ScPt₂Pb in Cmcm, orthorhombic
functional: HSE03
electronic DOS in a window of about ±0.2 eV centered on the Fermi energy: 0.371 states/eV per atom

FeCo5Zn2 in I4/mmm
functional: r2SCAN
electronic DOS in a window of about ±0.2 eV centered on the Fermi energy: 0.551 states/eV per atom
degree of spin polarisation around E_F: -44.67 %
maximum atom-resolved spin moment: 2.891 μ_B